We ran PET-MAD-S 1.6+D3(BJ) (machine-learned potential) on AgCuB2S4 (I-4) and found that its heat of formation is -0.44 eV atom⁻¹.
We ran DFT-HSE06 on MoSrBa2O6 (Fm-3m) and found that its heat of formation is -2.67 eV atom⁻¹.
We ran SevenNet-0 (machine-learned potential) on PbKCsF6 (P3m1) and found that its heat of formation is -2.40 eV atom⁻¹.
When MgCs2I3Cl (Immm) is calculated with PET-OMAD-S (machine-learned potential), the heat of formation is -1.62 eV atom⁻¹.
When AlCuW2 (Pmmm) is calculated with BEEF-vdW, the heat of formation is 0.19 eV atom⁻¹.
We ran PET-MAD-S 1.6+D3(BJ) (machine-learned potential) on RhGaF6 (R-3) and found that its heat of formation is -2.35 eV atom⁻¹.
We ran DFT-PBEsol on Ge4SSe2Te (C2/m) and found that its heat of formation is -0.19 eV atom⁻¹.
We ran DFT (LDA) on PbNi2O4 (Fd-3m) (remark: doubtful: it includes the strain energy of another functional's geometry) and found that its heat of formation is -0.99 eV atom⁻¹.
When CuC2N2S2 (P-1) is calculated with r2SCAN+rVV10, the heat of formation is 0.18 eV atom⁻¹.
When Zr2NiSn (P21/m) is calculated with r2SCAN+rVV10, the heat of formation is -0.50 eV atom⁻¹.
We ran DFT-r2SCAN on Ac3O4Br (P4/mmm) and found that its heat of formation is -3.49 eV atom⁻¹.
When Ni4GeSi (P4mm) is calculated with DFT (LDA), the heat of formation is -0.45 eV atom⁻¹.
We ran DFT-PBEsol on Ga4P2AsSb (P3m1) and found that its heat of formation is -0.25 eV atom⁻¹.
We ran BEEF-vdW on SnCd4S5 (Imm2) and found that its heat of formation is -0.59 eV atom⁻¹.
When Sn2Hf2Se3S5 (Cm) is calculated with r2SCAN+D3(BJ), the heat of formation is -1.15 eV atom⁻¹.
We ran TM on RhLiSe2 (R-3m) and found that its heat of formation is -0.70 eV atom⁻¹.
When V3TiRh2 (P4mm) is calculated with PET-OMat-S (machine-learned potential), the heat of formation is -0.34 eV atom⁻¹.
We ran DFT-PBEsol on CuCdPbMgTe4 (P2/m) and found that its heat of formation is -0.25 eV atom⁻¹.
When LaInRb2S4 (P2/m) is calculated with DFT-r2SCAN, the heat of formation is -1.61 eV atom⁻¹.
When InGaBAlAs4 (Pm) is calculated with DFT-HSE06, the heat of formation is -0.19 eV atom⁻¹.
We ran DFT-r2SCAN on Ga2PtCuSr (I-4m2) and found that its heat of formation is -0.60 eV atom⁻¹.
We ran SevenNet-l3i5 (machine-learned potential) on HfCuO3 (R3c) and found that its heat of formation is -2.23 eV atom⁻¹.
We ran DFT-PBEsol on Fe2Al (I4/mcm) and found that its heat of formation is 0.10 eV atom⁻¹.
We ran MACE-MPA-0 (machine-learned potential) on InZn3LaSr (P3m1) and found that its heat of formation is -0.37 eV atom⁻¹.
We ran DFT (LDA) on PbTiBa2O6 (Amm2) (remark: doubtful: it includes the strain energy of another functional's geometry) and found that its heat of formation is -2.73 eV atom⁻¹.
When GaInTe2 (R3m) is calculated with rVV10, the heat of formation is -0.30 eV atom⁻¹.
We ran DFT-PBEsol on Y2Ru3Cu (R-3m) and found that its heat of formation is -0.25 eV atom⁻¹.
We ran r2SCAN+D3(BJ) on Zn3BeTe2S2 (C2) (remark: doubtful: it includes the strain energy of another functional's geometry) and found that its heat of formation is -0.75 eV atom⁻¹.
When Al4NPAs2 (P-42m) is calculated with PET-MAD-S 1.6 (machine-learned potential), the heat of formation is -0.67 eV atom⁻¹.
We ran BLYP on ZrHfCN (P-6m2) (remark: doubtful: it includes the strain energy of another functional's geometry) and found that its heat of formation is -1.22 eV atom⁻¹.
When Cu2ZnSiS3Te (Cm) is calculated with DFT (LDA), the heat of formation is -0.53 eV atom⁻¹.
We ran AM05 on D019 Ir3Mo and found that its heat of formation is -0.35 eV atom⁻¹.